Q: What does r2SCAN with HSE06 band edges give for substitutional vanadium on the Cu site in GaBeCuSe3 (Cm) (remark: further charges may be stable)?
A: The transition level above valence band (+2/+1) is 0.06 eV, the transition level below conduction band (+2/+1) is 1.74 eV, the transition level above valence band (+1/0) is 1.35 eV, the transition level below conduction band (+1/0) is 0.45 eV, the transition level above valence band (0/-2) is 1.79 eV and the transition level below conduction band (0/-2) is 0.01 eV.